First-principles data

Compound, Case, Method, Remark, Result
methylated amorphous SiO₂ with 2.8 × 10¹⁴ Si-CH₃/cm² and 1.4 × 10¹⁴ OH/cm² (SiOCH model), "reaction O-[C3H9Si]* + MoO2Cl2 → O-MoOCl2(O[C3H9Si])* at a full inhibitor layer of (dimethylamino)trimethylsilane (bound by SiMe3(NMe2) + H* → SiC3H9* + C2H7N; 0.7 per nm²), 1.45 nm² cell", HSE06-D3(BJ)//r²SCAN+rVV10, not checked against measurements; one patch of a glass that a learned potential made; the slab may have a lower form, "transition-state energy relative to the separated reactants 0.98 eV; activation barrier relative to the adsorbed state 1.64 eV; final-state energy with products adsorbed, relative to reactants at infinite separation -0.70 eV"
amorphous Si₃N₄ with surface densities of 4.3 NH₂ and 4.3 NH per nm², "reaction Ru(tmm)(CO)3 → Ru(tmm)(CO)2* + CO (Ru(tmm)(CO)3 = tricarbonyl(trimethylenemethane)ruthenium) at a full inhibitor layer of benzoic acid (bound by PhCOOH + NH2* → C7H5O2* + NH3; 4.3 per nm²), less one molecule per cell,, 1.16 nm² cell", ωB97M-V//r²SCAN+rVV10, "not checked against measurements; a higher saddle may lie on the way; from a constrained structure, not a true saddle; its edge-sharing tetrahedra may be unusually reactive; one patch of a glass that a learned potential made; the slab has a lower form", "transition-state energy relative to the separated reactants 2.17 eV; activation barrier relative to the adsorbed state 2.82 eV; ΔE_TS, inhibited minus uninhibited surface, each at its best site 1.32 eV"
a-HfO₂ slab with 6.7 surface OH per nm², "reaction Hf(NMe2)4 → HfC8H24N4(H)* (in which the surface's O-H bond parts, with what it took from the surface in brackets; Hf(NMe2)4 = tetrakis(dimethylamido)hafnium) at a full inhibitor layer of bis(dimethylamino)dimethylsilane (bound by SiMe2(NMe2)2 + H* → SiC4H12N* + C2H7N; 1.7 per nm²), 1.19 nm² cell", rev-vdW-DF2//r²SCAN+rVV10, not checked against measurements; one patch of a glass that a learned potential made, "transition-state energy relative to the separated reactants -0.06 eV; activation barrier relative to the adsorbed state 0.69 eV; ΔE_TS, inhibited minus uninhibited surface, each at its best site 1.81 eV"
bare W(110), "reaction Hf(NMe2)4 → Hf(NMe2)3* + NMe2* (Hf(NMe2)4 = tetrakis(dimethylamido)hafnium) at a full inhibitor layer of trichloro(propyl)silane (bound by Si(nPr)Cl3 → SiC3H7* + 3 Cl*; 1.3 per nm²), 1.48 nm² cell", r²SCAN+rVV10, "not checked against measurements; from a constrained structure, not a true saddle; the inhibitors move aside, over an unknown barrier", "transition-state energy relative to the separated reactants -1.15 eV; activation barrier relative to the adsorbed state 0.41 eV; ΔE_TS, inhibited minus uninhibited surface, each at its best site 2.43 eV"
"Ru (0001), bare", "reaction [S]* + Hf(NMe2)4 → NMe2* + [S]Hf(NMe2)3* (Hf(NMe2)4 = tetrakis(dimethylamido)hafnium) at a full inhibitor layer of benzenethiol (bound by PhSH → C6H5* + S* + ½ H2; 1.9 per nm²), 1.57 nm² cell", r²SCAN+rVV10, "not checked against measurements; from a constrained structure, not a true saddle", transition-state energy relative to the separated reactants 0.69 eV; activation barrier relative to the adsorbed state 1.62 eV
a-Al₂O₃ slab with 7.2 surface OH per nm², "reaction O-H* + WCl5 → O-WCl4* + HCl at a full inhibitor layer of acetylacetone (enol) (bound by Hacac + OH* → C5H7O2* + H2O; 3.6 per nm²), less one molecule per cell,, 1.11 nm² cell", HSE06-D3(BJ)//r²SCAN+rVV10, not checked against measurements; one patch of a glass that a learned potential made; the slab has a lower form; the top may be a constrained point on the way into the layer, "transition-state energy relative to the separated reactants -0.72 eV; ΔE_TS, inhibited minus uninhibited surface, each at its best site 0.83 eV"
bare Cu(111), "reaction [C4H4N]* + Hf(NMe2)4 → NMe2* + [C4H4N]Hf(NMe2)3* (Hf(NMe2)4 = tetrakis(dimethylamido)hafnium) at a full inhibitor layer of pyrrole (bound by pyrrole → C4H4N* + ½ H2; 4.0 per nm²), 1.48 nm² cell", rev-vdW-DF2//r²SCAN+rVV10, not checked against measurements, transition-state energy relative to the separated reactants 1.12 eV; activation barrier relative to the adsorbed state 1.87 eV
hydroxylated hexagonal La₂O₃(0001) slab with a surface OH concentration of 10.0 nm⁻², "reaction aniline → NHPh* + H* (by N-H scission), 1.20 nm² cell", HSE06-D3(BJ)//r²SCAN+rVV10, "r2SCAN+rVV10 missed its lab check on barriers; the slab has a lower form; the surface has many forms, and lower ones may exist", transition-state energy relative to the separated reactants -0.94 eV
pristine (100) surface of TiN, "reaction [C4H9O3P]H* + MoCl5 → [C4H9O3P]MoCl4* + HCl at a full inhibitor layer of butylphosphonic acid (bound by BuPO3H2 → PC4H10O3* + ½ H2; 5.6 per nm²), 1.78 nm² cell", optB88-vdW//r²SCAN+rVV10, "not checked against measurements; from a constrained structure, not a true saddle", transition-state energy relative to the separated reactants 5.19 eV
bare Mo(110), "reaction [C5H7O2]* + Mo(cht)(CO)3 → [C5H7O2]Mo(cht)(CO)2* + CO (Mo(cht)(CO)3 = tricarbonyl(cycloheptatriene)molybdenum) at a full inhibitor layer of acetylacetone (enol) (bound by Hacac → C5H7O2* + ½ H2; 3.3 per nm²), 1.54 nm² cell", optB88-vdW//r²SCAN+rVV10, not checked against measurements; an unconfirmed saddle, transition-state energy relative to the separated reactants 1.34 eV; activation barrier relative to the adsorbed state 2.15 eV